AB-type thermal ALD of Mo on Mo(110) (A = MoH2(EtCp)2, B = HCHO), doses: 10 Pa for 2 s then 100 Pa for 10 s, with 5 s purges by a mean-field microkinetic model on RPBE//rev-vdW-DF2 (worse than guessing on published processes) (remark: this model missed its lab check; the precursor already loosens a ligand as it lands; the model has no sink for the precursor's carbon, so any that stays limits growth; saturation is unsure, as dense layers rebuild the surface; no growth of Mo, with solid C favoured; that may be false, as this functional puts deposition too far uphill) => net Mo gain per ALD cycle at a substrate temperature of 100 °C 0.00 atoms/nm², net Mo gain per ALD cycle at a substrate temperature of 200 °C 0.00 atoms/nm²